r²SCAN+U, with Gd³⁺ and U = 5 eV predicts that TlGdSe2 (R-3m) (U: 5, valence: 3) has a highest filled 4f level in r2SCAN+U of -8.2 eV and a position of the lowest unoccupied 4f level (r2SCAN+U) of 3.6 eV.